- Ga₂Te₂Se (Cc): PBE ρ_calc 5.16 g/cm^3, decomposition energy ΔEd (compound minus competing phases) 29 meV per atom, crystal binding energy relative to isolated atoms 2.93 eV/atom
- CsAs₃F₁₀ (P2₁/m): r2SCAN ρ_calc 3.53 g/cm^3, decomposition energy ΔEd (compound minus competing phases) 40 meV per atom, crystal binding energy relative to isolated atoms 3.67 eV/atom
- Ra₂FeRuO₆ (P6₃mc): r2SCAN+U ρ_calc 8.18 g/cm^3, decomposition energy ΔEd (compound minus competing phases) -54 meV per atom
- CsTaCl₆ (R-3): r2SCAN+rVV10 ρ_calc 3.87 g/cm^3, decomposition energy ΔEd (compound minus competing phases) 7 meV per atom, crystal binding energy relative to isolated atoms 4.04 eV/atom